compound, system, theory, remark, result
the gas-phase ligand exchange Ni(CH2CHCH2)Cp + BH3 → NiHCp + BH2CH2CHCH2, -, ωB97X-D3(BJ), -, "distance between the newly bonded Ni and H atoms in the first product 1.54 angstrom; Ni-H Mayer BO (bond formed, product 1) 0.97; q_Ni (Hirshfeld, product 1) 0.21 e; B-C distance (new bond, second product) 1.57 angstrom; Mayer's bond order for the new boron-carbon bond in the second-listed product 1.07; Hirshfeld charge on B in the second product 0.10 e"
gaseous NiHI⁻, "doublet, anion of: hydridoiodonickel", ωB97X-D3(BJ), -, Ni–H separation 1.542 angstrom; Ni–I separation 2.488 angstrom; H–Ni–I angle 180 deg
gaseous NiH⁻, "triplet, anion of: nickel monohydride", ωB97X-D3(BJ), a ground state's spin is unsure, Ni–H separation 1.579 angstrom
gaseous NiH(dmap)⁻, "doublet, anion of: (1-dimethylamino-2-propoxo)hydridonickel", ωB97X-D3(BJ), -, central atom–ligand distance d(Ni–H) 1.588 angstrom; Ni–O separation 1.963 angstrom; Ni–N separation 2.184 angstrom; H–Ni–N angle 110 deg; H–Ni–O angle 167 deg; N–Ni–O angle 84 deg